First-principles data

Crystal  Symmetry  Method  ρph(77 K) from Ziman's resistivity formula [micro-ohm cm]  Phonon-limited TCR at 300 K [% per K]  τ_Drude(300 K) [fs]  Unscreened plasma energy ħω_p calculated with the PBEsol functional [eV]  Resistivity of a square wire of width 8 nm at 300 K [micro-ohm cm]
Li2IrPd  P-6m2  PBEsol  1.28  0.357  15.3  6.61  9.6